{"compound": "TaNiPt", "space_group": "C2/m", "system": "+2% biaxial strain in the (001) plane", "method": "optPBE-vdW", "theoretical band gap [eV]": 0.00}